Calculated properties

Q: What does TPSS give for Pb6SeSTe4 in Cmmm (remark: doubtful: it includes the strain energy of another functional's geometry)?
A: The excess enthalpy over a mechanical mixture of I4/mmm Pb3SeTe2 and I4/mmm Pb3STe2 is 0.664 meV atom⁻¹.